Ba2 Cu1 O6 W1 in I4/mmm, point defect V_Ba (q = 0), 30 atoms per supercell, pure elements as reference by optPBE-vdW (remark: doubtful: it includes the strain energy of another functional's geometry) -> defect formation energy 8.32 eV
Ni1 O4 V1 in Imma, point defect W_V, 1/6 substitution by PBEsol (remark: doubtful: the moment doesn't fit the electron count, so bands are partly filled on this k-mesh) -> density of states within about 0.4 eV of the Fermi level 0.463 states/eV per atom, spin polarisation near the Fermi level 14.35 %, net spin moment of the cell 3.947 μB, largest spin moment on one atom 0.771 μB
Cd5 Mg1 S1 Te5 in P3m1, point defect Cd_Te (q = 0) (site 1 of 5), 36 atoms/cell by B1WC -> calculated widest gap near the Fermi level 0.807 eV, calculated gap between filled and empty levels 0.000 eV, largest spin moment on one atom 0.160 μB
Al2 Mg1 Zn2 in I4/mmm by PBEsol (remark: without LO-TO splitting) -> top optical phonon 327 cm-1
C3 Nb1 Ta2 W1 in R3m by optPBE-vdW -> density of states within about 0.2 eV of the Fermi level 0.358 states/eV per atom
K3 P2 Rb1 Zn1 in R3m by rSCAN (remark: doubtful: it includes the strain energy of another functional's geometry) -> energy of mixing from K4ZnP2 and Rb4ZnP2 in the R-3m structure 3.535 meV/atom
Ag1 Bi2 F1 O3 in P21/m, (0 1 0)-oriented surface, slab thickness = 8.9 Å by r2SCAN -> surface energy 0.42 J/m2
Ga3 Pd2 Rh1 Sc3 in P-62m, (10-10)-oriented surface, slab thickness = 6.3 Å by r2SCAN -> mean distance to the nearest neighbour 2.603 Å, distance between the film's outermost nuclei 4.544 Å, shortest distance between two atoms 2.545 Å
h-BN in P63/mmc, point defect Fe_B, 1/24 substitution by HSE06 -> calculated widest gap near the Fermi level 3.331 eV, calculated gap between filled and empty levels 3.331 eV, net spin moment of the cell 5 μB, largest spin moment on one atom 3.675 μB; vs measured: undoped BN (hexagonal (h-BN), P63/mmc): band gap = 5.8 eV (reflection)
Fe1 O6 Rb2 Se2 in R-3m, point defect Cu_Fe, 1/4 substitution by PBEsol -> substitution energy 0.24 eV
Al3 As4 In3 Sb2 in Cm, point defect Sb_In (q = 0) (next to 3 As and 1 Sb), 36 atoms per supercell, pure elements as reference by rev-vdW-DF2 -> defect formation energy 1.44 eV
C7 Ti1 Zr6 in R-3m, point defect V_Zr (q = 0) (site 1 of 3), 42 atoms/cell by r2SCAN -> density of states within about 0.4 eV of the Fermi level 0.257 states/eV per atom
Al1 C1 O1 Y1 in P63mc, (11-20)-oriented surface, slab thickness = 8.6 Å by r2SCAN -> electron affinity 1.96 eV
Ag1 Al1 La4 in P4/mmm, point defect Ag_La (q = 0) (next to 4 Ag, 1 Al and 9 La), 24 atoms/cell by r2SCAN -> mean outward shift of the defect site's first shell of neighbours 0.017 Å, largest shift of a host atom 1.071 Å
Al4 Ni2 Pt1 Ru1 in P4mm, (1 1 0)-oriented surface, slab thickness = 6.4 Å by r2SCAN -> surface energy 1.72 J/m2
Co3 Sc2 Zr1 in P-3m1, point defect Co_Zr (q = 0), 36 atoms per supercell, pure elements as reference by PBEsol -> defect formation energy 1.95 eV
N1 Ta2 Zr1 in P4/nmm, (1 0 0)-oriented surface, slab thickness = 4.9 Å by BEEF-vdW -> density of states within about 0.2 eV of the Fermi level 0.745 states/eV per atom
lithium niobate-type MgTiO3, point defect Sn_Ti, 1/8 substitution by HSE06 -> lattice constant a 5.082 Å, lattice constant c 13.75 Å, mean distance from the doped site to its 3 nearest neighbours 2.002 Å, change in volume per atom 1.238 %
Na2US3 in C2/m, (010) surface, 17.8 Å film by PBEsol -> largest spin moment on one atom 1.927 μB
Ga1 P1, point defect Zr_Ga, 1/16 substitution by r2SCAN -> lattice constant a 5.488 Å, mean distance from the doped site to its 4 nearest neighbours 2.523 Å, change in volume per atom 2.011 %
Y2CI2 in R-3m, Si substituting for C, 1 in 7 by DD-RSH-CAM -> calculated widest gap near the Fermi level 1.207 eV, calculated gap between filled and empty levels 1.207 eV
Ag1 Al2 Ti1 in I-4m2, point defect V_Al (q = 0) (site 2 of 2), 36 atoms per supercell, pure elements as reference by PBEsol -> defect formation energy 1.95 eV
HfMnIrRh in F-43m, (110) surface, 8.9 Å film by HISS -> work function 4.17 eV
Al3 In1 P2 Sb2 in R3m, (11-20)-oriented surface, slab thickness = 4.2 Å by vdW-DF2 -> ionization energy 5.68 eV